r²SCAN+rVV10 gives PtMn [P4/mmm] (+0.8% uniaxial strain along [001]) (remark: doubtful: the run may have ended in a false, metastable or unconverged electronic or spin state) a DOS within ~0.4 eV of E_F of 0.345 states/eV per atom and a largest local magnetic moment (spin contribution) of 4.002 Bohr magnetons. When unstrained PtMn (P4/mmm) is measured, the ordered moment is 4.3 μB (for Mn, atomically ordered).
revTPSS gives orthorhombic Pd₂CaAs₃P [Imm2, No. 44] a DOS within ~0.4 eV of E_F of 0.292 states/eV per atom.
r²SCAN predicts that tetragonal Al₄NiCuRh₆ [I4/mmm, No. 139] has a DOS within ~0.4 eV of E_F of 0.505 states/eV per atom, a spin polarisation of the electronic states near the Fermi level of -26.07 % and a largest local magnetic moment (spin contribution) of 1.157 Bohr magnetons.
r²SCAN+SOC gives hexagonal VInSe₂ [P-6m2, No. 187] a DOS within ~0.4 eV of E_F of 0.535 states/eV per atom.
MS-B86bl predicts that tetragonal KSe₄S₄ [I-4, No. 82] has a DOS within ~0.4 eV of E_F of 0.569 states/eV per atom.
HSE gives monoclinic ordered Ba₀.₂₅Sr₀.₂₅Ca₀.₅N₂ [P2, No. 3] a DOS within ~0.4 eV of E_F of 0.361 states/eV per atom, a highest zone-center phonon frequency of the computed cell of 1672 cm⁻¹ and an E_mix (ref. SrCaN₄ and BaCaN₄, both C2) of 6.249 meV/atom.
HISS predicts that monoclinic RhCoNb₁₀ [C2/m, No. 12] has a DOS within ~0.4 eV of E_F of 0.654 states/eV per atom.
GGA-PBEsol predicts that trigonal Cr₅TiSe₆ [P-31m, No. 162] (remark: doubtful) has a DOS within ~0.4 eV of E_F of 0.705 states/eV per atom, a spin polarisation of the electronic states near the Fermi level of 16.23 %, an isotropic shear modulus μ (Hill approximation) of 38.80 GPa, a VRH-averaged elastic modulus E of 97.84 GPa, a highest zone-center phonon frequency of the computed cell of 253.8 cm⁻¹ and a largest local magnetic moment (spin contribution) of 3.249 Bohr magnetons.
r²SCAN predicts that orthorhombic Pt₅La [Cmmm, No. 65] has a DOS within ~0.4 eV of E_F of 0.636 states/eV per atom.
GGA-PBEsol gives monoclinic niobium dioxide [C2/m, No. 12] a DOS within ~0.4 eV of E_F of 0.388 states/eV per atom.
HSEsol gives Ti4Ta4Se3S [I4mm] a DOS within ~0.4 eV of E_F of 0.398 states/eV per atom.
r²SCAN predicts that tetragonal CoRh₅ [P4/mmm, No. 123] (remark: doubtful) has a DOS within ~0.4 eV of E_F of 1.257 states/eV per atom.
HSE gives orthorhombic Au₄Ru₄MoTa₃ [Imm2, No. 44] a DOS within ~0.4 eV of E_F of 0.415 states/eV per atom.
HSE gives orthorhombic CuPt₂B [Imma, No. 74] a DOS within ~0.4 eV of E_F of 0.267 states/eV per atom.
HSE predicts that tetragonal BiInScO₂ [I4mm, No. 107] has a DOS within ~0.4 eV of E_F of 0.165 states/eV per atom.
GGA-PBEsol gives cubic Ru₄Cr₃V [Im-3m, No. 229] a DOS within ~0.4 eV of E_F of 1.320 states/eV per atom, a spin polarisation of the electronic states near the Fermi level of 54.32 %, an isotropic shear modulus μ (Hill approximation) of 79.72 GPa, a VRH-averaged elastic modulus E of 217.1 GPa, a highest zone-center phonon frequency of the computed cell of 263.2 cm⁻¹ and a largest local magnetic moment (spin contribution) of 1.853 Bohr magnetons.